[diffusion Monte Carlo on cohesion (with LDA's fixed nodes)] Na3PO4 in R3c: atomisation energy per atom calculated with diffusion QMC = 4.61 eV per atom [experimental value: Na3PO4 (P-421c): cohesive energy = 3550.7 kJ/mol (enthalpy of atomisation at 298 K)]